compound, symmetry, case, theory, remark, result
Hf2TiCN2 (010) surface, "Imm2, orthorhombic", 4.5 Å slab, DFT-PBE, -, surface energy 1.58 J/m²
zinc-blende ZnS, F-43m, "neutral Zn interstitial, 32-atom cell, Zn-rich", vdW-DF-cx, doubtful: it includes the strain energy of another functional's geometry, E_f 3.78 eV
RuIr (11-20) surface, "P-6m2, hexagonal", 9.5 Å slab, DFT-PBEsol, -, E_vac − EF 4.84 eV
Ge2Sc2SeTe4 (010) surface, "Cm, monoclinic", 11.5 Å slab, DFT-r2SCAN, -, surface energy 0.17 J/m²
MnS, R-3m, "neutral S vacancy, 28-atom cell", LAK, -, net spin magnetization integrated over the cell 0.000 Bohr magnetons; maximum atom-resolved spin moment 4.378 Bohr magnetons
RhCuAl4, "I422, tetragonal", "substitutional gold on the rhodium site, 1/4 substitution", DFT-PBE, -, unit-cell parameter a 6.100 Å; c 5.019 Å; average distance from the impurity site to the 10 nearest atoms 2.658 Å; relative variation of the volume per atom 1.627 %
Rb2KF3, "C2/c, monoclinic", -, DFT-PBEsol, -, cell volume per atom 21.0 Å³/atom
ordered Hf0.6Zr0.4N, "C2/m, monoclinic", -, PW91, doubtful: it includes the strain energy of another functional's geometry, ΔEf -1.80 eV/atom